Calculated properties

formula & space group & theory & real relative permittivity (n² − k²) at 633 nm & imaginary part of the relative permittivity at 633 nm \\
\hline
Ca$_{5}$Ag$_{4}$Au & P4/mmm, No. 123 & DFT-r2SCAN & -9.1 & 8.4 \\
Ba$_{2}$Pd$_{6}$ZnGe & C2/m, No. 12 & DFT-r2SCAN & 3.0 & 19 \\
Ta2MoSi6 & C222 & DFT-r2SCAN & 24 & 21 \\
BaSrAuGe$_{3}$ & Fmmm, No. 69 & DFT-r2SCAN & 6.7 & 17 \\
TaPt$_{2}$ & Cmcm, No. 63 & DFT-r2SCAN & 22 & 15 \\
MgNi$_{6}$Ga$_{5}$ & Cmmm, No. 65 & DFT-r2SCAN & -1.0 & 9.5 \\
Y$_{8}$P$_{3}$Te$_{4}$Se & R$\bar{3}$m, No. 166 & r2SCAN+rVV10 & 3.2 & 6.0 \\
YNi$_{4}$P$_{3}$ & P4/mmm, No. 123 & DFT-r2SCAN & 1.8 & 15 \\